DFT results

Compound  Space group  Functional  Calculated Eg [eV]
SnCd2GeP4  Fmm2  r2SCAN  0.24